First-principles data

At the r2SCAN+U level, barium iron oxide (Ba₂Fe₂O₅) (space group Imma) shows a mean on site force constant (Ba) of 124 N/m, a mean on site force constant (Fe) of 261 N/m and a mean on site force constant (O) of 149 N/m. According to r2SCAN+rVV10, Ba2AuBi (space group Fm-3m) has a mean on site force constant (Ba) of 47 N/m, a mean on site force constant (Au) of 12 N/m and a mean on site force constant (Bi) of 63 N/m. According to r2SCAN+U, Ba2MnGe2O7 (space group P-421m) has a mean on site force constant (Ba) of 94 N/m, a mean on site force constant (Mn) of 175 N/m, a mean on site force constant (Ge) of 584 N/m and a mean on site force constant (O) of 221 N/m. At the r2SCAN+rVV10 level, rubidium lithium vanadium sulfide (Rb₂LiVS₄) (space group Fddd) shows a mean on site force constant (Rb) of 28 N/m, a mean on site force constant (Li) of 60 N/m, a mean on site force constant (V) of 418 N/m and a mean on site force constant (S) of 128 N/m. According to r²SCAN, Ba2AuScO4 (space group P4/mmm) has a mean on site force constant (Ba) of 95 N/m, a mean on site force constant (Au) of 207 N/m, a mean on site force constant (Sc) of 259 N/m and a mean on site force constant (O) of 154 N/m. At the r²SCAN level, indium chromium sulfide (In₂CrS₄) (space group Imma) shows a mean on site force constant (In) of 125 N/m, a mean on site force constant (Cr) of 114 N/m and a mean on site force constant (S) of 115 N/m. At the r²SCAN level, TlNbB₂O₆ (space group Pna2₁) shows a mean on site force constant (Tl) of 24 N/m, a mean on site force constant (Nb) of 574 N/m, a mean on site force constant (B) of 628 N/m and a mean on site force constant (O) of 347 N/m. According to r²SCAN, Sr3In(BO3)3 (space group R-3) has a mean on site force constant (Sr) of 115 N/m, a mean on site force constant (In) of 281 N/m, a mean on site force constant (B) of 618 N/m and a mean on site force constant (O) of 301 N/m.